Crystal	Case	Theory	Remark	Rice-Wang change in the work of separation per solute atom (negative if embrittling) (solute at its most stable site on either fracture surface) [eV]
Sn at the Σ5 (210)[001] symmetric tilt grain boundary in fcc Rh	one solute atom per 0.81 nm²	RPBE	only its sign in r2SCAN was checked against measurements	-1.13